Simulation summary

HfZrSnC (space group P-3m1, No. 164) | r²SCAN | phonon-induced electrical resistivity in the c direction at 300 K: 32.26 uOhm cm
HfTa2Ti3N6 (space group P-6m2, No. 187) | GGA-PBEsol (remark: doubtful) | phonon-induced electrical resistivity in the c direction at 300 K: 26.04 uOhm cm
TiCu3 (space group P4/mmm, No. 123) | GGA-PBEsol (remark: doubtful) | phonon-induced electrical resistivity in the c direction at 300 K: 20.36 uOhm cm
Ti3WIn2 (space group P4/mmm, No. 123) | r²SCAN (remark: doubtful) | phonon-induced electrical resistivity in the c direction at 300 K: 257.0 uOhm cm
Y2LaInO (space group P4/mmm, No. 123), constrained to the Y2ScInO lattice | r²SCAN (remark: doubtful) | phonon-induced electrical resistivity in the c direction at 300 K: 40.37 uOhm cm
Y2NiIn (space group P4/mmm, No. 123) | GGA-PBEsol (remark: doubtful) | phonon-induced electrical resistivity in the c direction at 300 K: 28.22 uOhm cm
AlZr (space group P-3m1) | r²SCAN | phonon-induced electrical resistivity in the c direction at 300 K: 177.4 uOhm cm | conduction-electron mean free path at 300 K: 2.733 nm [expt.: AlZr (Cmcm): resistivity = 105 μΩ cm (293 K)]
HfScB4 (space group P6/mmm) | r²SCAN (remark: doubtful: two programs disagree under PBEsol) | phonon-induced electrical resistivity in the c direction at 300 K: 8.058 uOhm cm
Ba2CuZnAl2 (space group P-6m2) | r²SCAN (remark: doubtful) | phonon-induced electrical resistivity in the c direction at 300 K: 316.4 uOhm cm
HfTa2Zr3N6 (space group P-6m2, No. 187) | GGA-PBEsol (remark: doubtful) | phonon-induced electrical resistivity in the c direction at 300 K: 18.36 uOhm cm
Y2NiMg (space group P4/mmm, No. 123) | GGA-PBEsol (remark: doubtful) | phonon-induced electrical resistivity in the c direction at 300 K: 44.10 uOhm cm
Ba2CuO4 (space group I4/mmm) | GGA-PBEsol (remark: doubtful) | phonon-induced electrical resistivity in the c direction at 300 K: 152.8 uOhm cm
BaMgAu (space group P4/nmm) | GGA-PBEsol (remark: doubtful) | phonon-induced electrical resistivity in the c direction at 300 K: 67.15 uOhm cm
BaPdP (space group P63/mmc, No. 194), constrained to the BaCuP lattice | r²SCAN (remark: doubtful) | phonon-induced electrical resistivity in the c direction at 300 K: 339.8 uOhm cm
MoCu3 (space group P4/mmm, No. 123) | GGA-PBEsol (remark: doubtful) | phonon-induced electrical resistivity in the c direction at 300 K: 17.23 uOhm cm
V3WSi2C2 (space group P3m1, No. 156) | r²SCAN (remark: doubtful) | phonon-induced electrical resistivity in the c direction at 300 K: 50.51 uOhm cm
Zr4SnC2Se (space group P-6m2, No. 187) | r²SCAN (remark: doubtful) | phonon-induced electrical resistivity in the c direction at 300 K: 104.1 uOhm cm
BaCaMo2N2 (space group P-4m2, No. 115) | GGA-PBEsol (remark: doubtful) | phonon-induced electrical resistivity in the c direction at 300 K: 53.75 uOhm cm
Ca2PdAgP2 (space group P-6m2, No. 187) | r²SCAN (remark: doubtful) | phonon-induced electrical resistivity in the c direction at 300 K: 4654 uOhm cm